DFT results

Calculations on an O atom (bonded to 2 In and 1 Ga; 3.68 Å from the defect) at interstitial H (charge -1; as a hydroxyl; nearest metals Ga at 2.4 Å, In at 2.7 Å, Ga at 2.7 Å, In at 2.9 Å and Ga at 3.2 Å) in InGaZnO4 quenched into the amorphous state at 3 K ps⁻¹ with DFT-r2SCAN (remark: such values missed their lab check; a learned potential made the glass; it may ionize in a larger cell; metals trap two of the electrons, and in HSE06 such forms are almost never as stable as charge +1) yield a ¹⁷O quadrupolar coupling constant C_Q of 4.71 MHz and an electric field gradient asymmetry parameter of 0.83.